Compound	Space group	Functional	Superconducting transition temperature from anisotropic Eliashberg theory in r2SCAN, including any correction for spin-orbit coupling [K]
Sc2TiN3	I4/mmm	anisotropic Eliashberg theory in r2SCAN	10.6
Zr3NbC	C2/m	anisotropic Eliashberg theory in r2SCAN	0.7